DFT results

When Sb_Y in cubic yttrium oxide (Ia3̄) (charge -3, spin 1/2, on the Y site with 6 O at a mean 2.28 Å, about C2 symmetry, nucleus: Y with 6 O at 2.15 to 2.36 Å, 3.67 Å from the atom with the most spin, mean of 2 alike) is calculated with r2SCAN on HSE06 geometries (remark: this charge is never the stable one; the isotropic part lacks core polarization), the isotropic ⁸⁹Y hyperfine coupling a is -3.23 MHz and the axial ⁸⁹Y hyperfine coupling b (A∥ = a + 2b) is -0.91 MHz.